Task: estimate the DFT-PBE result for ordered Al$_{1.5}$Ga$_{0.5}$S$_{3}$ (No. 146).
Answer: softest optical mode frequency at q = 0 (negative if unstable) 108.6 cm⁻¹

Task: estimate the GFN1-xTB (tight binding) result for 3R-MoS$_{2}$ ((0001) in-plane biaxial strain of +1.5%) (remark: doubtful: it relaxed to a cell whose proportions differ from the given one's by over 8%).
Answer: softest optical mode frequency at q = 0 (negative if unstable) 232.9 cm⁻¹

Task: estimate the PET-OMAD-S (machine-learned potential) result for ordered Ga$_{0.75}$Al$_{0.25}$As (No. 25) ((100) in-plane biaxial strain of -1%).
Answer: softest optical mode frequency at q = 0 (negative if unstable) 65.78 cm⁻¹

Task: estimate the SevenNet-0 (machine-learned potential) result for delafossite ScAgO$_{2}$ (No. 166).
Answer: softest optical mode frequency at q = 0 (negative if unstable) 91.07 cm⁻¹

Q: What does DFT-PBEsol give for CdHgSSe (R3m) (-3% biaxial strain in the (0001) plane)?
A: The softest optical mode frequency at q = 0 (negative if unstable) is 25.42 cm⁻¹.

Task: estimate the PET-OMat-S (machine-learned potential) result for SbFeO$_{3}$ (No. 160).
Answer: softest optical mode frequency at q = 0 (negative if unstable) 178.4 cm⁻¹

Q: What does PBE+D3(BJ) give for ordered In$_{0.75}$Ga$_{0.25}$Se (No. 156)?
A: The softest optical mode frequency at q = 0 (negative if unstable) is 18.57 cm⁻¹.

Q: What does EAM (force field) give for Ni$_{2}$PtPd (No. 65)?
A: The softest optical mode frequency at q = 0 (negative if unstable) is 32.06 cm⁻¹.